DFT results

Ti3MoRu2 (Cmmm) / HSE06 hybrid DFT / volume 15 Å³ per atom
V8Pt (I4/mmm) / DFT (PBEsol) / lowest optical phonon at the zone centre (negative if imaginary) 129.7 cm⁻¹
Cs3KPt2H4 (P-4m2) / DD-r2SCANH / calculated band gap 3.6 eV
In2AlGaSe4 (I-42m) / r2SCAN meta-GGA / density 5.113 g/cm³ / mean distance to the nearest neighbour 2.596 Å / lattice constant a 8.149 Å / lattice constant c 6.283 Å / mean distance from the Se site to its 2 nearest neighbours 2.421 Å
Zr3Nb3N4 (R32), on the lattice of Zr3Mo3N4 / optB88-vdW / density of states within about 0.2 eV of the Fermi level 0.527 states/eV per atom
ordered Mg0.5Hg0.5O (R-3m), +2% [1-100] uniaxial strain / HSE06 hybrid DFT / mean transverse strain -0.360 %
LiSr2AgO4 (P4/mmm), +1.5% [001] uniaxial strain / DFT (PBEsol) / lowest optical phonon at the zone centre (negative if imaginary) 93.92 cm⁻¹
ordered Hg0.5Zn0.5S (P3m1) / DFT (PBEsol) / lattice constant a 3.948 Å / lattice constant c 6.578 Å / density 6.173 g/cm³ / mean distance to the nearest neighbour 2.378 Å
cubic Cs2NaAlF6 (Fm-3m), +2% biaxial strain in the (001) plane / HSE06 hybrid DFT / density 4.319 g/cm³ / mean distance to the nearest neighbour 2.141 Å / shortest distance from Al to its first shell of neighbours 1.837 Å / longest distance from Al to its first shell of neighbours 1.839 Å / strain normal to the (001) plane -2.528 %
Ba3CaO4 (Cmmm) / DFT (PBEsol) (remark: without LO-TO splitting) / top optical phonon 433 cm⁻¹
ScZr2PdCu2Al3 (Amm2) / DFT (PBEsol) (remark: without LO-TO splitting) / top optical phonon 348 cm⁻¹
ScPt2Zn3 (P6/mmm), +1% biaxial strain in the (0001) plane / HSE06 hybrid DFT / lowest optical phonon at the zone centre (negative if imaginary) 45.79 cm⁻¹